Calculated properties

near-interface N dangling bond with mixed back bonds (two Al, one Ga) for SiO2 on polar-oriented Al0.25Ga0.75N, N-face Al0.25Ga0.75N(000-1)/SiO2, interface no. 2, 1.0 Å on the Al0.25Ga0.75N side by hybrid DFT (HSE06) (remark: one site in one model; shallow levels aren't counted) -> stable defect charge at EF − EV = 0, with EV that of Al0.25Ga0.75N 0.00 e, favored charge state under n-type-limit conditions, EF = EC of Al0.25Ga0.75N -1 e
interstitial H near the interface of Al2O3 on Al0.25Ga0.75N(0001), 5.0 Å into the Al0.25Ga0.75N from interface 2, the N face, (000-1), of Al0.25Ga0.75N against Al2O3, bonded to 1 Ga + 1 N at charge +1, bonded to 1 Al + 2 Ga at charge -1 by HISS (remark: one site in one model; shallow levels aren't counted) -> stable defect charge at EF − EV = 0, with EV that of Al0.25Ga0.75N 1 e, favored charge state under n-type-limit conditions, EF = EC of Al0.25Ga0.75N -1 e
N vacancy near the Si3N4/polar-Al0.25Ga0.75N interfaces, amorphous Si3N4 on Al0.25Ga0.75N(000-1) (N face), interface no. 2, 1.8 Å from the interface into the Si3N4, site with 3 Si nearest neighbours by HISS (remark: one site in one model; shallow levels aren't counted) -> stable defect charge at EF − EV = 0, with EV that of Al0.25Ga0.75N 3 e, favored charge state under n-type-limit conditions, EF = EC of Al0.25Ga0.75N -1 e